| formula | symmetry | case | functional | work function [eV] |
|---|---|---|---|---|
| (112̄0)-oriented TaNb₂VC₂ surface | P3m1, #156 | d_slab = 9.2 Å | mBEEF | 3.39 |
| (001)-oriented ZrInSn surface | Cmcm, #63 | d_slab = 8.3 Å | HSEsol | 4.10 |